Simulation summary

Crystal	System	Functional	Remark	Reverse activation energy relative to the separately adsorbed products [eV]
the reaction SiHCl3* → SiHCl2* + Cl* on Si-terminated tetragonal MoSi2(112) precovered with 1.8 C6H6 per nm²	1.65 nm² cell	rev-vdW-DF2	this method missed its lab check on clean surfaces' barriers; an adsorbed state may be short-lived; a lower path may have been missed; the saddle is mainly another motion than the bond's breaking	1.49